Calculated properties

crystal & space group & method & remark & highest Γ-point phonon frequency [cm-1] \\
\hline
WHfC & P3m1, no. 156 & PET-OMAD-S (machine-learned potential) & without LO-TO splitting & 636 \\